[r²SCAN+rVV10] unsupported (011) nanosheet comprising 8 cationic layers of orthorhombic Pca21-ZrO2, polar axis c, with 1 HF taken up on each face per 38 Å² cell (remark: not checked against measurements; it may have no barrier to the lower form; only metastable): ECoN in cation layer 7 (numbered from the positive face of the polarization) = 6.3, ECoN in cation layer 8 (numbered from the positive face of the polarization) = 5.7
[HSE06 on r²SCAN+rVV10 geometries] non-polar orthorhombic (Pbcn) HfO2 with Si on 3.12% of the cation sites and uncompensated vacancies on 1.56% of the O sites, stress-free, one quasi-random Hf31SiO63 cell (remark: not checked against measurements): theoretical bandgap (counting any defect levels) = 3.29 eV
[rev-vdW-DF2] reaction Ti(CH3NCH2)(N(CH3)2)2(Cp)* → Ti(N(CH3)2)2(Cp)* + CH3NCH2* on Al-terminated γ-TiAl(110) (remark: this method missed its lab check; the program warned about an electronic state): reaction barrier measured from the adsorbed reactant = 0.40 eV
[LAK on r²SCAN geometries] amorphous InGaZnO4 (cooled at 3 K/ps), Ga atom (bonded to 4 O; 3.06 Å from the defect) at interstitial H (charge -1; as a hydroxyl; nearest metals Zn at 2.5 Å, Ga at 2.7 Å, Ga at 2.8 Å, Zn at 2.8 Å and In at 2.9 Å) (remark: such values missed their lab check; a learned potential made the glass; metals trap two of the electrons, and in HSE06 such forms are almost never as stable as charge +1; the sign means little, as η is near 1): C_Q(⁷¹Ga) = -15.1 MHz
[r²SCAN+rVV10//rev-vdW-DF2] Al(CH3) on Mo(321), 1.11 nm² cell (remark: not checked against measurements): adlayer formation energy per adsorbate at 10.8/nm², with bulk Al, gaseous CH4 and gaseous H2 as reference states = -0.71 eV, adlayer formation energy per adsorbate at 11.7/nm², with bulk Al, gaseous CH4 and gaseous H2 as reference states = -0.56 eV, adlayer formation energy per adsorbate at 12.6/nm², with bulk Al, gaseous CH4 and gaseous H2 as reference states = -0.40 eV
[PBEsol ΔSCF on r²SCAN+rVV10 geometries] clean (010) face of orthorhombic NiSi (Pnma, shortest axis b), surface Si atom (bonded to 4 Ni and Si, and to C and Co of the adsorbate; 0.1 Å above the adsorbate-free surface's top heavy atom) beside intact adsorbed CoCp(CO)2, coverage 0.89 per nm² (remark: its lab check passed, but had no case like this; the thin slab distorts; the surface is metastable, as it has a lower form; partly dissociated, with a bond stretched by over 18%; a bond of the surface opens): EB(Si 2p3/2) (EF = 0, calibrated to one experimental line) = 99.58 eV, Si 2p3/2 core-level shift with respect to the substrate line = -0.19 eV
[HSE06 ΔSCF on r²SCAN geometries] amorphous oxide with a metal composition of In:Ga:Zn = 1:3:2, In atom (neighbours O at 1.96, 2.08, 2.10 and 2.14 Å; nearest metal Ga at 3.14 Å; 2.45 Å from the defect) at an O vacancy (charge +2; the missing O was bonded to 1 In, 1 Ga and 2 Zn; nearest metals In at 2.4 Å, Zn at 2.5 Å, Zn at 2.8 Å, Ga at 3.0 Å and Ga at 3.3 Å) (remark: not checked against measurements; a learned potential made the glass; without the cell's charged background, about 0.2 eV higher per unit of positive charge): core-electron binding energy shift ΔCEBE of In 3d from the In mean in the defect-free film = 0.30 eV
[rev-vdW-DF2//r²SCAN+rVV10] acetic acid (HAc) on a bare (100)-oriented MgO substrate, coverage 0.71 per nm², reacted: split into C2H3O2 (on Mg) and H (on O), 1 O-H bond opened (remark: other products may be lower): reactive adsorption energy relative to the gas-phase molecule (negative = exothermic) = -1.35 eV
[r²SCAN-D4/SMD//B3LYP-D4] the aqueous cleavage of the Si-Ge bond of SiH2(OH)-Ge(GeH3)3 (a cluster model of SiGe) by water, 3 further explicit waters, in pure water, direct path with no adduct (remark: this method missed its lab check; ωB97M-V's barriers for Ge and SiGe are far above those from measured etch rates): Gibbs energy of activation at 25 °C taken as the largest increase from the reactants or any preceding minimum = 59.0 kJ/mol, lg(k/s⁻¹) per bond from Eyring theory in pure H2O at 25 °C = 2.5
[LAK + Landauer transport] 3.5 N atoms per nm² between two hcp Ru(0001) crystals, listed from the bottom up, close-packed rows parallel (remark: the same calculation in r2SCAN missed its lab check on sharp joins of pure metals; an idealized interface): resistance–area product (RA) = 0.481 fΩ m², average probability of electron reflection = 45.1 %, ballistic Landauer conductance per unit area = 0.9373 ×10¹⁵ S/m²
[RPBE//r²SCAN+rVV10] clean Si(001)-(2×1) apart from the reaction site, reaction H* + H* → H2(g) (recombinative desorption) at the two atoms of one dimer (Si-H and Ge-H), 2.36 nm² cell (remark: r2SCAN+rVV10 missed its lab check on barriers; a higher saddle may lie on the way; other bonds change too; the surface rearranged as it relaxed): activation energy barrier (Ea) = 1.83 eV, reverse activation energy from the adsorbed products = 0.64 eV
[scalar-relativistic r²SCAN] pair of neutral F and Kr atoms in vacuum, lowest electronic state found, the interaction energy over the bare nuclei's repulsion (remark: not checked against measurements): screening function at an interatomic distance of 1 Å = 0.0105, screening function at an interatomic distance of 1.1 Å = 0.00710, screening function at an interatomic distance of 1.2 Å = 0.00488, screening function at an interatomic distance of 1.3 Å = 0.00340, screening function at an interatomic distance of 1.4 Å = 0.00237, screening function at an interatomic distance of 1.5 Å = 0.00163